Computed values

r2SCAN run on Cs4Li4Cu2Ga2Se5S3 (space group P2) finished: ρ = 4.35 g/cm3, decomposition energy ΔEd (compound minus competing phases) = 30 meV atom⁻¹, atomization energy per atom = 3.39 eV/atom